Calculated properties

| Crystal | Symmetry | System | Method | Result |
|---|---|---|---|---|
| Mo$_2$NbSe$_4$ | C2/m | +1% uniaxial strain along [001] | PBEsol | lattice parameter a 13.70 Å; b 3.237 Å; unit-cell parameter c 6.335 Å; crystallographic density D$_x$ 7.777 g/cm3; average nearest-neighbor distance 2.540 Å; minimum first-shell coordination distance d$_{min}$ of Se 2.492 Å |
| HgMgAg$_2$As$_2$S$_6$ | P1 | +0.75% uniaxial strain along [100] | r2SCAN | lattice parameter a 6.604 Å; b 6.569 Å; unit-cell parameter c 7.746 Å; crystallographic density D$_x$ 4.859 g/cm3; average nearest-neighbor distance 2.350 Å; minimum first-shell coordination distance d$_{min}$ of S 2.238 Å |
| Pd4GeSi3 | Pm | +2.4% biaxial strain in the (001) plane | PBEsol | lattice parameter a 5.779 Å; b 3.520 Å; unit-cell parameter c 5.991 Å; crystallographic density D$_x$ 7.939 g/cm3; average nearest-neighbor distance 2.458 Å; minimum first-shell coordination distance d$_{min}$ of Ge 2.516 Å |
| NbTaN$_2$ | C2/m | at 1.5 GPa | r2SCAN | lattice parameter a 10.34 Å; b 3.091 Å; unit-cell parameter c 5.451 Å; crystallographic density D$_x$ 11.64 g/cm3; average nearest-neighbor distance 2.139 Å; minimum first-shell coordination distance d$_{min}$ of Ta 2.065 Å |